With Meep, on r2SCAN, we obtain for Ba$_3$AgCd$_2$In in No. 63 a WGP extinction ratio at 193 nm of 1.2 dB and a pass-axis transmittance of the wire grid at 193 nm of 15 %.